DFT results

At the r²SCAN+D4 level, Te$_{I}$ (site 2 of 2) in Cs$_4$AgI$_3$ (cesium silver iodide) in Cmmm, #65 (substituted fraction x = 1/12) shows a total magnetic moment per cell of 1 Bohr magnetons and a highest spin magnetic moment among all atomic sites of 0.549 Bohr magnetons.